Task: estimate the r2SCAN + spin-orbit coupling result for holes in orthorhombic YAlTiO5 (space group No. 55) (remark: The holes are so heavy that they may hop rather than move in bands, which the calculation assumes).
Answer: Seebeck coefficient at 600 K (doping 1e+18 per cm³) 823 μV/K, Seebeck coefficient at 600 K (doping 1e+19 per cm³) 624 μV/K, Seebeck coefficient at 600 K (doping 1e+20 per cm³) 426 μV/K and Seebeck coefficient at 600 K (doping 1e+21 per cm³) 229 μV/K

Task: estimate the r2SCAN+rVV10 and r2SCAN result for tetragonal BaSe2S (space group No. 113).
Answer: largest longitudinal e 0.37 C/m², largest longitudinal d 6.5 pC/N, largest shear d 12.2 pC/N, size of hydrostatic d 0.0 pC/N, largest longitudinal g 58.6 mV m/N and largest thickness coupling k2 1.7 %

Task: estimate the HSE06 + spin-orbit coupling result for electrons in CdZn4Te4Se (space group Imm2).
Answer: highest power factor over relaxation time (300 K) 1.4 ×10¹⁰ W/(m K² s), highest power factor over relaxation time (600 K) 3.9 ×10¹⁰ W/(m K² s) and highest power factor over relaxation time (900 K) 10 ×10¹⁰ W/(m K² s)

Q: What does HSE06 + spin-orbit coupling give for orthorhombic Rb2SiAs2 (space group No. 72)?
A: The undoped Seebeck coefficient (a, 900 K) is -678 μV/K, the undoped Seebeck coefficient (b, 900 K) is 219 μV/K and the undoped Seebeck coefficient (c, 900 K) is -109 μV/K.

Task: estimate the r2SCAN+U result for cubic In2V2O7 (space group No. 227).
Answer: energy above hull 69 meV/atom and density 6.18 g/cm³

Task: estimate the r2SCAN+rVV10 result for orthorhombic CdSnSbAs (space group No. 24) (calculated at 300 K).
Answer: median free path (heat carriers) 160 nm, median speed (heat carriers) 1.9 km/s and median lifetime (heat carriers) 85 ps

Q: What does HSE06 + spin-orbit coupling give for Bi3SbSe6 (space group P21/m)?
A: The undoped conductivity over relaxation time (600 K) is 0.0022 ×10¹⁸ per Ω m s and the undoped conductivity over relaxation time (900 K) is 0.055 ×10¹⁸ per Ω m s.

Q: What does r2SCAN + spin-orbit coupling give for holes in montroydite (HgO)?
A: The Seebeck coefficient at 600 K (doping 1e+18 per cm³) is 760 μV/K, the Seebeck coefficient at 600 K (doping 1e+19 per cm³) is 562 μV/K, the Seebeck coefficient at 600 K (doping 1e+20 per cm³) is 366 μV/K and the Seebeck coefficient at 600 K (doping 1e+21 per cm³) is 181 μV/K.

Task: estimate the r2SCAN+U result for trigonal Ba3CaCo2O8 (space group No. 164) (remark: has imaginary modes; without LO-TO splitting).
Answer: highest zone-center phonon 777 cm-1

Task: estimate the r2SCAN + spin-orbit coupling result for electrons in orthorhombic BaAu2P4 (space group No. 70) (remark: The undoped crystal's own electrons and holes change the coefficient by 10 μV/K or more up to 10¹⁹ per cm³ at 600 K and up to 10²⁰ at 900 K, and the second set's often at heavier doping and lower temperature too. Those values, of which some even have their sign reversed, hang on the gap, and on giving electrons and holes the same relaxation time. r2SCAN usually makes a gap too narrow. HSE06 gives these bands a gap of 0.75 eV).
Answer: Seebeck coefficient at 300 K (doping 1e+18 per cm³) -550 μV/K, Seebeck coefficient at 300 K (doping 1e+19 per cm³) -353 μV/K, Seebeck coefficient at 300 K (doping 1e+20 per cm³) -171 μV/K and Seebeck coefficient at 300 K (doping 1e+21 per cm³) -56 μV/K

Q: What does DFT-r2SCAN give for tetragonal HgZnS2 (space group No. 115)?
A: The highest polar longitudinal frequency is 307 cm-1.

Q: What does DFT-HSE06 give for D-type Ho2S3?
A: The electronic permittivity is 5.77, the refractive index is 2.40, the birefringence is 0.015, the reflectance below the gap is 0.170 and the electronic polarisability is 17.1 Å³ per formula unit.

Task: estimate the DFT-r2SCAN result for Ca2Ag3RuO6 (space group C2/m).
Answer: mean on site force constant (Ag) 130 N/m, mean on site force constant (Ca) 149 N/m, mean on site force constant (Ru) 498 N/m and mean on site force constant (O) 190 N/m

Task: estimate the r2SCAN and HSE06 result for α-Gd2NCl3.
Answer: strongest infrared line 400 cm-1, strongest infrared line's intensity 1532 km/mol, total infrared intensity 3599 km/mol and highest polar longitudinal frequency 579 cm-1

Task: estimate the r2SCAN+rVV10 result for CuInSe2 (space group I-42m) (at 300 K).
Answer: cubic forces at classical thermal displacements percent of harmonic 22, four phonon percent of heat carrying phonons scattering 22 and tunnelling percent of conductivity 5

Task: estimate the r2SCAN+rVV10 result for monoclinic Ba6PdS5 (space group No. 12).
Answer: highest phonon frequency 246 cm-1, highest longitudinal phonon frequency at gamma 246 cm-1, mean phonon frequency 122 cm-1, Debye temperature of the mean phonon frequency 233 K, widest phonon gap 23 cm-1 and zero point energy 22.6 meV/atom